{"compound": "the gas-phase oxidative addition RhCl3 + CH3CH2I → Rh(C2H5)Cl3I", "method": "ωB97X-D3(BJ)", "length of the reacting C–I bond in the second reactant [Å]": 2.13, "C-I Mayer BO (reacting bond, reactant 2)": 1.03, "Hirshfeld charge of the reacting C atom in the second reactant [e]": -0.08}
{"compound": "SiHMe3 adsorbed on fluorinated rutile SnO2(110), with 4.7 terminal F and 4.7 bridging F per nm²", "system": "coverage 0.78 per nm², reacted: split into SiC2H6 (on F) and CH4 (unbound), 1 Si-H and 1 Si-C bonds opened and 1 C-H bond formed", "method": "r2SCAN+rVV10", "remark": "not checked against measurements; electrons probably enter the slab's conduction band, so it's sensitive to the cell and method; depends on the slab's thickness; other products may be lower", "reaction energy for chemisorption from the gas, with reaction at the surface (negative = exothermic) [eV]": -2.66}
{"compound": "alpha-As2Te3", "space_group": "C2/m", "system": "Mn on As's site, on the 4i site with 6 Te neighbours at a mean 2.88 Å", "method": "r2SCAN+rVV10", "unpaired electron count at charge +1": 3, "unpaired electron count at charge 0": 4, "unpaired electron count at charge -1": 5, "Mn local moment for q = +1 (PAW sphere) [μB]": 3.52, "Mn local moment for q = 0 (PAW sphere) [μB]": 3.91, "Mn local moment for q = -1 (PAW sphere) [μB]": 4.26}
{"compound": "bare Ru(0001)", "system": "C atom (bonded to 2 H and 2 C; one of 2 alike) of intact adsorbed BuPO3H2, coverage 0.63 per nm²", "method": "r2SCAN ΔSCF on r2SCAN+rVV10 geometries", "remark": "its lab check passed, but had no case like this", "C 1s BE (vs. E_F, one-point calibration to experiment) [eV]": 284.50}